r2SCAN+rVV10 run on H-free amorphous silicon oxycarbide with 9 at.% C (Si42C10O64 model), one Ar atom, most stable site in a single supercell, center 3.45 Å from the nearest unperturbed host atom, shortest guest–host distance d(Ar–O) = 3.45 Å (remark: not checked against measurements; the glass is a bond-switching model) finished: solution energy (relative to the free gas, negative if bound) = -0.29 eV, E_sol(with ZPE) − E_sol(without ZPE) = 0.01 eV
PBE0-D3(BJ) on r2SCAN+rVV10 geometries run on porous OSG (SiCOH) with CH3/Si = 2/3 (Si27C18O45H54 cell), one H2 molecule, most stable site in a single supercell, center 3.03 Å from the nearest unperturbed host atom, shortest guest–host distance d(H–O) = 2.82 Å (remark: not checked against measurements; the glass is a bond-switching model) finished: solution energy (relative to the free gas, negative if bound) = -0.10 eV
RPBE on r2SCAN geometries run on an extra Mo atom in amorphous Ni60Nb40, relaxed from the largest voids, mean over sites (remark: not checked against measurements; a learned potential made the glass) finished: insertion energy relative to bulk Mo = 0.77 eV
RPBE on r2SCAN geometries run on W2N (space group I4_1/amd), Ti_i defect (remark: not checked against measurements; the host's order may not be its lowest; a lower, disordered structure isn't counted; it pushes an atom of W off its site) finished: E_sol(Ti) vs. bulk Ti = 4.86 eV